Calculated properties

amorphous HfO2 with 6.7 OH per nm², reaction O-H* + Hf(NMe2)4 → O-Hf(NMe2)3* + HNMe2 (Hf(NMe2)4 = tetrakis(dimethylamido)hafnium) at a full inhibitor layer of phenylphosphonic acid (bound by PhPO3H2 + OH* → PC6H5O3* + H* + H2O; 3.3 per nm²), less one molecule per cell,, 1.19 nm² cell, gas at 10 Pa by transition-state theory on r2SCAN+rVV10 (remark: not checked against measurements; one patch of a glass that a learned potential made; with estimated vibrations) → log10 of the pre-exponential factor for the reaction from the adsorbed state in s⁻¹ at 250 °C 9.9, log10 of the forward rate constant from the adsorbed state (s⁻¹) at 250 °C 6.2
clean (111) surface of copper, reaction Ru(C6H6)(chd) → Ru(chd)* + C6H6* (Ru(C6H6)(chd) = (benzene)(1,3-cyclohexadiene)ruthenium), 0.88 nm² cell by r2SCAN+rVV10 (remark: this method missed its lab check on barriers; from a constrained structure, not a true saddle) → activation energy Ea referenced to the adsorbed state 1.81 eV, apparent activation energy relative to the separated reactants 0.86 eV
amorphous SiO₂ with 4.1 OH per 100 Å² of surface, reaction [C8H18O3P]* + Ru(tmm)(CO)3 → [C8H18O3P]Ru(tmm)(CO)2* + CO (Ru(tmm)(CO)3 = tricarbonyl(trimethylenemethane)ruthenium) at a full inhibitor layer of octylphosphonic acid (bound by OctPO3H2 + OH* → PC8H18O3* + H2O; 4.1 per nm²), less one molecule per cell,, 1.45 nm² cell, gas at 10 Pa by transition-state theory on optB88-vdW//r2SCAN+rVV10 (remark: not checked against measurements; an unconfirmed saddle; one patch of a glass that a learned potential made; the reference layer relaxed to a lower form; the separated products may be too high; the slab has a lower form; with estimated vibrations) → log10 of the net turnover frequency in s⁻¹ at 150 °C, neglecting competing reactions -19.0, log10 of the net turnover frequency in s⁻¹ at 250 °C, neglecting competing reactions -15.7, log10 of the net turnover frequency in s⁻¹ at 350 °C, neglecting competing reactions -13.4
clean (0001) surface of ruthenium, reaction C4H7O2* + H2 → nPrCOOH + H* at a full inhibitor layer of butanoic acid (bound by nPrCOOH → C4H7O2* + ½ H2; 6.3 per nm²), 1.57 nm² cell by RPBE//r2SCAN+rVV10 (remark: r2SCAN+rVV10 missed its lab check on layers' densities and losses) → activation energy Ea referenced to the adsorbed state 0.90 eV, apparent activation energy relative to the separated reactants 1.00 eV, adsorbed-product state energy with respect to the isolated reactants 0.67 eV, energy of the separated products relative to the separated reactants -1.23 eV, annealed-surface reaction energy, separated reactants to separated products -1.48 eV, E_des of the gaseous product -1.90 eV
clean (110) surface of tungsten, reaction [C5H8N]* + Hf(NMe2)4 → NMe2* + [C5H8N]Hf(NMe2)3* (Hf(NMe2)4 = tetrakis(dimethylamido)hafnium) at a full inhibitor layer of pentanenitrile (bound by BuCN → C5H8N* + ½ H2; 2.7 per nm²), 1.48 nm² cell, gas at 10 Pa by transition-state theory on r2SCAN+rVV10 (remark: not checked against measurements; the product can fall back, so it assumes a further step that takes 1 s; the top may be a constrained point on the way into the layer; with estimated vibrations) → log10 of the net turnover frequency in s⁻¹ at 150 °C, neglecting competing reactions -19.8, log10 of the net turnover frequency in s⁻¹ at 250 °C, neglecting competing reactions -19.8, log10 of the net turnover frequency in s⁻¹ at 350 °C, neglecting competing reactions -19.8
clean TiN(100), H2 adsorbed on a full inhibitor layer of 1,2,4-triazole (bound by triazole → C2H2N3* + ½ H2; 5.6 per nm²), 1.78 nm² cell by transition-state theory on rev-vdW-DF2//r2SCAN+rVV10 (remark: r2SCAN+rVV10 missed its lab check on layers' densities and losses) → log10 of the rate constant for non-dissociative desorption in s⁻¹ at 350 °C 13.0, log10 of the rate constant for non-dissociative desorption in s⁻¹ at 450 °C 12.9